Computed values

Calculations on TiTaO4 (Cmmm) with RPBE yield a net moment of 0.13 μB per atom.
Calculations on In2Ga2SSe3 (#156) (-3% uniaxial strain along [11-20], other dimensions held) with SevenNet-0+D3(BJ) (machine-learned potential) yield a lowest optical phonon at the zone centre (negative if imaginary) of 15.96 cm⁻¹.